{"compound": "MgNi3In2", "space_group": "P6/mmm", "method": "r2SCAN", "ρλ along the worst axis [×10⁻¹⁶ Ω m²]": 23.2}
{"compound": "La2Pd4Zn3Ge", "space_group": "P-4m2, tetragonal", "method": "r2SCAN", "ρλ along the worst axis [×10⁻¹⁶ Ω m²]": 28.5}
{"compound": "Ba2PdPt3Ge4", "space_group": "P-4m2, tetragonal", "method": "r2SCAN", "ρλ along the worst axis [×10⁻¹⁶ Ω m²]": 50.9}
{"compound": "Ti4Pd3Au2", "space_group": "C2/m, monoclinic", "method": "r2SCAN", "ρλ along the worst axis [×10⁻¹⁶ Ω m²]": 25.0}
{"compound": "EuAu5", "space_group": "P6/mmm, hexagonal", "method": "r2SCAN", "ρλ along the worst axis [×10⁻¹⁶ Ω m²]": 19.2, "current spin polarisation P [%]": -10}
{"compound": "BiRhTe", "space_group": "P2_1/c, monoclinic", "method": "r2SCAN", "ρλ along the worst axis [×10⁻¹⁶ Ω m²]": 62.8}
{"compound": "Ba4TeSeI2", "space_group": "P2/m, monoclinic", "method": "r²SCAN+rVV10", "ρλ along the worst axis [×10⁻¹⁶ Ω m²]": 33.7}
{"compound": "Sr3Zn2Al4", "space_group": "P-6m2", "method": "r2SCAN", "ρλ along the worst axis [×10⁻¹⁶ Ω m²]": 25.6}
{"compound": "Yb2Cu2Al", "space_group": "Immm, orthorhombic", "method": "r2SCAN", "ρλ along the worst axis [×10⁻¹⁶ Ω m²]": 17.1}
{"compound": "Ba3Ga2Ge2", "space_group": "C2/m", "method": "r2SCAN", "ρλ along the worst axis [×10⁻¹⁶ Ω m²]": 69.2}
{"compound": "SrAg6In2", "space_group": "P4/mmm, tetragonal", "method": "r2SCAN", "ρλ along the worst axis [×10⁻¹⁶ Ω m²]": 17.3}
{"compound": "La3Co2Ga2", "space_group": "Immm, orthorhombic", "method": "r2SCAN", "ρλ along the worst axis [×10⁻¹⁶ Ω m²]": 42.9}
{"compound": "Lu2Co12P7", "space_group": "P-6, hexagonal", "method": "r2SCAN", "ρλ along the worst axis [×10⁻¹⁶ Ω m²]": 73.2, "current spin polarisation P [%]": 38}
{"compound": "Ca2Ir3PtGe4", "space_group": "P-4m2", "method": "r2SCAN", "ρλ along the worst axis [×10⁻¹⁶ Ω m²]": 33.9}
{"compound": "Sc5CoIr4", "space_group": "P4/mmm, tetragonal", "method": "r2SCAN", "ρλ along the worst axis [×10⁻¹⁶ Ω m²]": 28.3, "current spin polarisation P [%]": 25}
{"compound": "TiFeGe2", "space_group": "P4/nmm, tetragonal", "method": "r2SCAN", "ρλ along the worst axis [×10⁻¹⁶ Ω m²]": 133}
{"compound": "LaPd9Au3", "space_group": "C2/m, monoclinic", "method": "r2SCAN", "ρλ along the worst axis [×10⁻¹⁶ Ω m²]": 19.6}
{"compound": "Zr2CoRu", "space_group": "P4/mmm", "method": "r2SCAN", "ρλ along the worst axis [×10⁻¹⁶ Ω m²]": 14.7, "current spin polarisation P [%]": 38}
{"compound": "MnZn2", "space_group": "I4/mmm", "method": "r2SCAN", "ρλ along the worst axis [×10⁻¹⁶ Ω m²]": 9.15, "current spin polarisation P [%]": 43}
{"compound": "AuSb4", "space_group": "P21/c", "method": "r²SCAN+rVV10", "ρλ along the worst axis [×10⁻¹⁶ Ω m²]": 26.5}
{"compound": "Mg2NbPd9", "space_group": "P4/mmm", "method": "r2SCAN", "ρλ along the worst axis [×10⁻¹⁶ Ω m²]": 22.8}
{"compound": "W5CrIr6", "space_group": "Immm", "method": "r2SCAN", "ρλ along the worst axis [×10⁻¹⁶ Ω m²]": 19.1}
{"compound": "MnFeGa", "space_group": "Pnma, orthorhombic", "method": "r2SCAN", "ρλ along the worst axis [×10⁻¹⁶ Ω m²]": 34.0}
{"compound": "ZrFeRh4Zn2", "space_group": "P4/mmm", "method": "r2SCAN", "ρλ along the worst axis [×10⁻¹⁶ Ω m²]": 33.2, "current spin polarisation P [%]": 21}